DFT results

perovskite CaTiO<sub>3</sub> with 1 K for Ca and 1 Ta for Ti per 8 formula units (one quasi-random cell, stress-free, space group P1) was studied in PBEsol (remark: not checked against measurements), where its lowest Γ-point optical phonon frequency (40-atom cell, no LO-TO splitting) equals 68 cm⁻¹ and its maximum optical phonon frequency at Γ (40-atom cell, LO–TO splitting neglected) equals 839 cm⁻¹.
Within PBEsol, Er/Ta co-substituted rutile TiO<sub>2</sub> (1 Er and 1 Ta per 16 f.u., each replacing one Ti) (lowest arrangement found, stress-free, space group Cm) (remark: not checked against measurements; the rutile cell can't hold a distortion that may lower it) is found to have a lowest Γ-point optical phonon frequency (48-atom cell, no LO-TO splitting) of 39 cm⁻¹ and a maximum optical phonon frequency at Γ (48-atom cell, LO–TO splitting neglected) of 821 cm⁻¹.
SrTiO<sub>3</sub> (perovskite, 8 f.u. cell, 2 Nd in place of Sr, 2 Al in place of Ti) (one quasi-random cell, stress-free, space group Cm) was studied in PBEsol (remark: not checked against measurements), where its lowest Γ-point optical phonon frequency (40-atom cell, no LO-TO splitting) equals 51 cm⁻¹ and its maximum optical phonon frequency at Γ (40-atom cell, LO–TO splitting neglected) equals 808 cm⁻¹.
perovskite-phase KNbO<sub>3</sub> ((111) film at 0% biaxial strain, space group Cm) was studied in PBEsol (remark: not checked against measurements; functionals give different space groups), where its lowest Γ-point optical phonon frequency (20-atom cell, no LO-TO splitting) equals 107 cm⁻¹ and its maximum optical phonon frequency at Γ (20-atom cell, LO–TO splitting neglected) equals 888 cm⁻¹.